We ran r²SCAN+rVV10 on rhombohedral MgPTe3 (R-3) and found that its main component Vzz of the EFG tensor at Mg is -0.156 ×10²¹ V/m², its Mg-site field-gradient asymmetry parameter is 0.00, its size of the Mg NMR quadrupolar coupling CQ is 0.750 MHz, its highest pure quadrupole resonance frequency of magnesium is 0.225 MHz, its main component Vzz of the EFG tensor at P is 1.46 ×10²¹ V/m² and its P-site field-gradient asymmetry parameter is 0.00.

When tetragonal Hf4AlBi2 (I4/mcm) is calculated with DFT (r2SCAN), the D(EF) with spin-orbit interaction is 0.64 per eV per atom.

When trigonal Ac2TeS2 (P-3m1) is calculated with r²SCAN+rVV10 shifted to the HSE06 gap, the refractive index extrapolated to infinite wavelength is 2.42, the electronic contribution to the dielectric constant is 5.86, the refractive index n (λ = 589 nm) is 2.56, the Δn(λ → ∞) is 0.022, the refractive-index anisotropy at 589 nm is 0.029 and the Abbe number is 14.

We ran DFT (r2SCAN) on garnet-type Ca3In2Ge3O12 and found that its calculated direct gap Eg^dir is 3.53 eV.

When tetragonal Sc3RhAu2 (P4/mmm) is calculated with DFT (r2SCAN), the unscreened free-carrier plasma energy ħω_p is 5.42 eV, the unscreened plasma energy (minimum over polarisation directions) is 4.48 eV, the energy of the lowest plasmon mode is 12.09 eV, the −ε1/ε2 at 633 nm is 0.61, the solar absorptance αs (opaque) is 40 % and the daylight transmittance of a 10 nm film is 56 %.

When LaYIr2Ga4 (Amm2) is calculated with DFT (r2SCAN), the optical dielectric constant (real part, 633 nm) is 1.8 and the Im(ε) at 633 nm is 20.

When monoclinic RuI3Br (P2_1/m) is calculated with r²SCAN+rVV10, the hull distance is 26 meV/atom, the cohesive energy per atom is 2.67 eV/atom, the density ρ is 5.84 g/cm^3 and the energy of formation including the spin-orbit interaction is -0.159 eV/atom.

We ran r²SCAN+rVV10 on triclinic KCu2VCl8 (P-1) and found that its me*[100] is 2.2 m_0.

When triclinic CaFeF6 (P-1) is calculated with r²SCAN+U shifted to the HSE06 gap, the refractive index at 589 nm in a direction 35° from the b axis is 1.65, the real part of the refractive index at 589 nm with the electric field 49° off the a axis is 1.73 and the RI at 589 nm (21° from the c axis) is 1.78.

We ran DFT (r2SCAN) on orthorhombic TmCoSn (Pnma) and found that its bulk modulus K is 80 GPa.

We ran DFT (r2SCAN) on triclinic SrCuHg2F8 (P-1) and found that its formation energy per atom is -2.29 eV/atom.

When Rb2CaZrSe4 (P2/m) is calculated with r²SCAN+rVV10, the electron effective mass is 0.65 m_0.